Nb2MoPd [P4/mmm] by r2SCAN => Nb 4d orbital occupancy per atom 4.1, mean energy of the filled niobium 4d states measured from the Fermi level -2.56 eV, Mo 4d orbital occupancy per atom 5.3, mean energy of the filled molybdenum 4d states measured from the Fermi level -2.48 eV, Pd 4d orbital occupancy per atom 9.1, mean energy of the filled palladium 4d states measured from the Fermi level -3.88 eV
tetragonal CaIr$_4$LaSi$_4$ [P4/mmm] by r2SCAN => Si 3p orbital occupancy per atom 2.9, mean energy of the filled silicon 3p states measured from the Fermi level -4.34 eV
Cs2HfSe3 [Cmcm] by r2SCAN+rVV10 => Cs 5p orbital occupancy per atom 6.0, centre of gravity of the occupied Cs 5p states with respect to the top of the valence band -8.24 eV, Hf 5d orbital occupancy per atom 2.7, Se 4p orbital occupancy per atom 4.9, centre of gravity of the occupied Se 4p states with respect to the top of the valence band -1.67 eV
rhombohedral thorium nitride fluoride [R$\bar{3}$m] by r2SCAN => F 2p orbital occupancy per atom 5.5, centre of gravity of the occupied F 2p states with respect to the top of the valence band -6.09 eV
monoclinic Ir$_2$Pt$_3$Rh$_4$ [C2/m] by r2SCAN => Rh 4d orbital occupancy per atom 8.2, mean energy of the filled rhodium 4d states measured from the Fermi level -3.05 eV, Ir 5d orbital occupancy per atom 7.8, mean energy of the filled iridium 5d states measured from the Fermi level -3.69 eV, Pt 5d orbital occupancy per atom 8.8, mean energy of the filled platinum 5d states measured from the Fermi level -4.06 eV
Y3GaS [Cmcm] by r2SCAN+rVV10 => S 3p orbital occupancy per atom 4.5, mean energy of the filled sulfur 3p states measured from the Fermi level -5.14 eV
Li2CeYF8 [I-4] by r2SCAN+U => Ce 5d orbital occupancy per atom 0.9, centre of gravity of the occupied Ce 5d states with respect to the top of the valence band -6.43 eV, Ce 4f orbital occupancy per atom 1.2, centre of gravity of the occupied Ce 4f states with respect to the top of the valence band -0.33 eV, Y 4d orbital occupancy per atom 0.9, centre of gravity of the occupied Y 4d states with respect to the top of the valence band -6.44 eV
monoclinic CrO$_9$Sn$_2$Sr$_3$ [C2/m] by r2SCAN+U => Cr 3d orbital occupancy per atom 3.9, centre of gravity of the occupied Cr 3d states with respect to the top of the valence band -3.05 eV, Sn 5s orbital occupancy per atom 0.6, centre of gravity of the occupied Sn 5s states with respect to the top of the valence band -7.20 eV, Sn 5p orbital occupancy per atom 0.9, centre of gravity of the occupied Sn 5p states with respect to the top of the valence band -4.42 eV
tetragonal Ga$_4$IrPd$_3$Y$_2$ [P$\bar{4}$m2] by r2SCAN => Y 4d orbital occupancy per atom 1.8, mean energy of the filled yttrium 4d states measured from the Fermi level -2.55 eV, Ir 5d orbital occupancy per atom 8.1, mean energy of the filled iridium 5d states measured from the Fermi level -2.76 eV, Pd 4d orbital occupancy per atom 9.2, mean energy of the filled palladium 4d states measured from the Fermi level -3.74 eV
monoclinic CH$_4$EuNaO$_7$P$_2$ [P2$_1$/c] by r2SCAN+rVV10 => C 2p orbital occupancy per atom 3.6, centre of gravity of the occupied C 2p states with respect to the top of the valence band -4.04 eV, P 3p orbital occupancy per atom 1.2, centre of gravity of the occupied P 3p states with respect to the top of the valence band -4.77 eV, O 2p orbital occupancy per atom 5.0, centre of gravity of the occupied O 2p states with respect to the top of the valence band -2.60 eV
orthorhombic BaCoGa$_2$ [Cmcm] by r2SCAN => Ga 4p orbital occupancy per atom 2.6, mean energy of the filled gallium 4p states measured from the Fermi level -2.69 eV
tetragonal Ca$_2$F$_6$Pd [P4$_2$/mnm] by r2SCAN => Pd 4d orbital occupancy per atom 8.3, centre of gravity of the occupied Pd 4d states with respect to the top of the valence band -1.37 eV, F 2p orbital occupancy per atom 5.8, centre of gravity of the occupied F 2p states with respect to the top of the valence band -3.26 eV
orthorhombic CuF$_5$Ni [Immm] by r2SCAN+U => Cu 3d orbital occupancy per atom 8.6, centre of gravity of the occupied Cu 3d states with respect to the top of the valence band -5.13 eV, Ni 3d orbital occupancy per atom 8.1, centre of gravity of the occupied Ni 3d states with respect to the top of the valence band -1.95 eV, F 2p orbital occupancy per atom 5.7, centre of gravity of the occupied F 2p states with respect to the top of the valence band -2.54 eV
monoclinic La$_4$SiSn$_2$ [C2/m] by r2SCAN => Sn 5p orbital occupancy per atom 2.9, mean energy of the filled tin 5p states measured from the Fermi level -1.70 eV, Si 3p orbital occupancy per atom 2.9, mean energy of the filled silicon 3p states measured from the Fermi level -1.60 eV
orthorhombic Cs$_2$CuMnSe$_4$ [Fddd] by r2SCAN+rVV10 => Cs 5p orbital occupancy per atom 6.0, mean energy of the filled cesium 5p states measured from the Fermi level -8.57 eV, Cu 3d orbital occupancy per atom 9.6, mean energy of the filled copper 3d states measured from the Fermi level -2.74 eV, Mn 3d orbital occupancy per atom 5.5, mean energy of the filled manganese 3d states measured from the Fermi level -3.17 eV
hexagonal AgIn$_3$La$_3$Pt$_2$ [P$\bar{6}$2m] by r2SCAN => La 5d orbital occupancy per atom 2.1, mean energy of the filled lanthanum 5d states measured from the Fermi level -2.41 eV, La 4f orbital occupancy per atom 0.2, mean energy of the filled lanthanum 4f states measured from the Fermi level -1.79 eV, Pt 5d orbital occupancy per atom 8.9, mean energy of the filled platinum 5d states measured from the Fermi level -3.19 eV
monoclinic BiCoLa$_3$ [Pm] by r2SCAN+rVV10 => La 5d orbital occupancy per atom 2.3, mean energy of the filled lanthanum 5d states measured from the Fermi level -1.84 eV, La 4f orbital occupancy per atom 0.2, mean energy of the filled lanthanum 4f states measured from the Fermi level -1.48 eV, Co 3d orbital occupancy per atom 7.9, mean energy of the filled cobalt 3d states measured from the Fermi level -1.96 eV
monoclinic C$_8$H$_{12}$Cl$_2$N$_6$O$_4$ [C2/c] by r2SCAN+rVV10 => N 2p orbital occupancy per atom 4.2, centre of gravity of the occupied N 2p states with respect to the top of the valence band -6.22 eV, Cl 3p orbital occupancy per atom 5.1, centre of gravity of the occupied Cl 3p states with respect to the top of the valence band -3.87 eV
triclinic C$_{17}$H$_{15}$ClO [P$\bar{1}$] by r2SCAN+rVV10 => Cl 3p orbital occupancy per atom 5.1, centre of gravity of the occupied Cl 3p states with respect to the top of the valence band -3.69 eV
monoclinic CaK$_2$NpTe$_4$ [P2/m] by r2SCAN+rVV10 => K 3p orbital occupancy per atom 6.0, centre of gravity of the occupied K 3p states with respect to the top of the valence band -13.46 eV, Np 6d orbital occupancy per atom 2.3, Np 5f orbital occupancy per atom 4.0, centre of gravity of the occupied Np 5f states with respect to the top of the valence band -0.87 eV, Te 5s orbital occupancy per atom 1.7
monoclinic LaMn$_2$Si$_4$Y [Pm] by r2SCAN => La 5d orbital occupancy per atom 2.4, mean energy of the filled lanthanum 5d states measured from the Fermi level -2.68 eV, La 4f orbital occupancy per atom 0.2, mean energy of the filled lanthanum 4f states measured from the Fermi level -1.86 eV, Y 4d orbital occupancy per atom 2.2, mean energy of the filled yttrium 4d states measured from the Fermi level -2.61 eV
hexagonal BaInSi [P6$_3$/mmc] by r2SCAN => Ba 5p orbital occupancy per atom 6.0, mean energy of the filled barium 5p states measured from the Fermi level -13.87 eV, In 5s orbital occupancy per atom 1.2, mean energy of the filled indium 5s states measured from the Fermi level -6.19 eV, In 5p orbital occupancy per atom 2.5, mean energy of the filled indium 5p states measured from the Fermi level -2.88 eV
fergusonite lutetium tantalate [C2/c] by r2SCAN => Lu 5d orbital occupancy per atom 1.1, centre of gravity of the occupied Lu 5d states with respect to the top of the valence band -3.06 eV, Lu 4f orbital occupancy per atom 14, centre of gravity of the occupied Lu 4f states with respect to the top of the valence band -1.59 eV, Ta 5d orbital occupancy per atom 2.4, centre of gravity of the occupied Ta 5d states with respect to the top of the valence band -3.60 eV
cinnabar (mercuric sulfide) by r2SCAN+rVV10 => Hg 5d orbital occupancy per atom 9.9, centre of gravity of the occupied Hg 5d states with respect to the top of the valence band -6.37 eV, S 3p orbital occupancy per atom 5.0, centre of gravity of the occupied S 3p states with respect to the top of the valence band -2.39 eV
orthorhombic GeNi$_6$Zn$_5$ [Immm] by r2SCAN => Ni 3d orbital occupancy per atom 9.0, mean energy of the filled nickel 3d states measured from the Fermi level -2.03 eV, Zn 3d orbital occupancy per atom 10, mean energy of the filled zinc 3d states measured from the Fermi level -7.63 eV, Ge 4s orbital occupancy per atom 1.5, mean energy of the filled germanium 4s states measured from the Fermi level -10.04 eV
Sc4GeTeSe2 [P2/m] by r2SCAN => Te 5s orbital occupancy per atom 1.7, mean energy of the filled tellurium 5s states measured from the Fermi level -12.76 eV, Te 5p orbital occupancy per atom 4.6, mean energy of the filled tellurium 5p states measured from the Fermi level -4.34 eV, Se 4p orbital occupancy per atom 4.8, mean energy of the filled selenium 4p states measured from the Fermi level -4.87 eV
orthorhombic BiCuTe$_2$ [Pnma] by r2SCAN+rVV10 => Bi 6s orbital occupancy per atom 1.9, centre of gravity of the occupied Bi 6s states with respect to the top of the valence band -11.28 eV, Bi 6p orbital occupancy per atom 2.7, Cu 3d orbital occupancy per atom 9.8, centre of gravity of the occupied Cu 3d states with respect to the top of the valence band -2.47 eV, Te 5s orbital occupancy per atom 1.8
monoclinic Ga$_5$Zn$_6$ [C2/m] by r2SCAN => Zn 3d orbital occupancy per atom 10, mean energy of the filled zinc 3d states measured from the Fermi level -7.88 eV, Ga 4s orbital occupancy per atom 1.4, mean energy of the filled gallium 4s states measured from the Fermi level -5.91 eV, Ga 4p orbital occupancy per atom 2.5, mean energy of the filled gallium 4p states measured from the Fermi level -4.02 eV
LaPd4Ag [F-43m] by r2SCAN => Ag 4d orbital occupancy per atom 9.8, mean energy of the filled silver 4d states measured from the Fermi level -4.18 eV
tetragonal Cl$_2$CuF$_4$Rb$_2$ [I4/mmm] by r2SCAN => Rb 4p orbital occupancy per atom 6.0, centre of gravity of the occupied Rb 4p states with respect to the top of the valence band -8.77 eV, Cu 3d orbital occupancy per atom 9.0, centre of gravity of the occupied Cu 3d states with respect to the top of the valence band -2.45 eV, Cl 3p orbital occupancy per atom 5.0, centre of gravity of the occupied Cl 3p states with respect to the top of the valence band -3.10 eV
orthorhombic La$_2$Mg$_4$NiRu [Amm2] by r2SCAN => Ru 4d orbital occupancy per atom 7.8, mean energy of the filled ruthenium 4d states measured from the Fermi level -1.67 eV
monoclinic Ga$_5$Ru$_3$Sc$_2$ [C2/c] by r2SCAN => Ga 4p orbital occupancy per atom 2.1, mean energy of the filled gallium 4p states measured from the Fermi level -3.40 eV